Simulation summary

Calculations on monoclinic Ti4N5 (titanium nitride) [C2/m] (lattice fixed to that of Zr4N5) with DFT-HSE06 yield a density of states within about 0.2 eV of the Fermi energy of 0.215 states/eV per atom.
With PBEsol+SOC, we obtain for tetragonal WFe2AuN (tungsten iron gold nitride) [P4/mmm] (remark: not the ground state) a density of states within about 0.2 eV of the Fermi energy of 0.941 states/eV per atom, a largest on-site spin moment of 2.329 μ_B and a maximum magnitude of the site-projected orbital moment of 0.103 μ_B.
Calculations on tetragonal intermetallic HfTiNbGa [P4mm] with DFT-HSE06 yield a density of states within about 0.2 eV of the Fermi energy of 0.801 states/eV per atom, an avg. Fermi velocity vF of 4.020 10⁵ m/s, a G_Hill of 37.93 GPa, a VRH-averaged elastic modulus E of 103.3 GPa, an elastic stiffness constant C11 of 152.5 GPa and an elastic stiffness constant C12 of 138.4 GPa.
With optB88-vdW, we obtain for trigonal TaNbN2 (tantalum niobium nitride) [P-3m1] (ε_biax = +0.75% in the (11-20) plane) a density of states within about 0.2 eV of the Fermi energy of 0.272 states/eV per atom, a total energy per atom referenced to zero strain of 2.195 meV per atom and a half-trace of the in-plane stress tensor (compression negative) of 4.429 GPa.
With DFT-PBEsol, we obtain for orthorhombic intermetallic Au2GaAl2 [Cmc21] (remark: doubtful) a density of states within about 0.2 eV of the Fermi energy of 0.317 states/eV per atom.
With LDA (VWN), we obtain for tetragonal intermetallic PdAu6In [I4/mmm] a density of states within about 0.2 eV of the Fermi energy of 0.307 states/eV per atom.
Calculations on tetragonal Zr5Te4 (zirconium telluride) [I4/m] (ε_biax = -3% in the (001) plane) with DFT-r2SCAN yield a density of states within about 0.2 eV of the Fermi energy of 0.541 states/eV per atom, a total energy per atom referenced to zero strain of 20.84 meV per atom and a half-trace of the in-plane stress tensor (compression negative) of -4.485 GPa.
With DFT-r2SCAN, we obtain for monoclinic As2Ga3InN2 [Pm] a density of states within about 0.2 eV of the Fermi energy of 0.069 states/eV per atom.
With DFT-r2SCAN, we obtain for tetragonal intermetallic FeAg8 [I4/mmm] a density of states within about 0.2 eV of the Fermi energy of 0.403 states/eV per atom, a spin polarization near EF of -40.48 % and a largest on-site spin moment of 3.098 μ_B.
Calculations on monoclinic intermetallic Mo5Cr [C2/m] (uniaxial strain ∥ [010]: +1%) with SCAN yield a density of states within about 0.2 eV of the Fermi energy of 0.569 states/eV per atom.
Calculations on Cr3RuAl4 [P4/mmm] with DFT-r2SCAN yield a density of states within about 0.2 eV of the Fermi energy of 0.326 states/eV per atom, a spin polarization near EF of -50.90 % and a largest on-site spin moment of 3.146 μ_B.
Calculations on cubic intermetallic TiMn2 [Fd-3m] (two-up, two-down spin sequence) with WC yield a density of states within about 0.2 eV of the Fermi energy of 1.602 states/eV per atom and a largest on-site spin moment of 0.000 μ_B.
Calculations on tetragonal intermetallic BaMg2Au2 [I4/mmm] with DFT-PBEsol yield a density of states within about 0.2 eV of the Fermi energy of 0.484 states/eV per atom.
Calculations on rhombohedral W5Al2C3 (tungsten aluminum carbide) [R-3m] (ε_biax = -1.5% in the (11-20) plane) with DFT-PBEsol yield a density of states within about 0.2 eV of the Fermi energy of 0.606 states/eV per atom, a total energy per atom referenced to zero strain of 8.839 meV per atom and a half-trace of the in-plane stress tensor (compression negative) of -6.908 GPa.
Calculations on tetragonal F2OSb2Sr2Ti2 [I4/mmm] (ε_biax = -1% in the (001) plane) with DFT-r2SCAN yield a density of states within about 0.2 eV of the Fermi energy of 0.400 states/eV per atom, a total energy per atom referenced to zero strain of 2.343 meV per atom and a half-trace of the in-plane stress tensor (compression negative) of -1.732 GPa.
With DFT-r2SCAN, we obtain for tetragonal intermetallic Nb3Au2 [I4/mmm] (ε_biax = +0.5% in the (001) plane) a density of states within about 0.2 eV of the Fermi energy of 0.646 states/eV per atom, a total energy per atom referenced to zero strain of 0.694 meV per atom and a half-trace of the in-plane stress tensor (compression negative) of 1.415 GPa.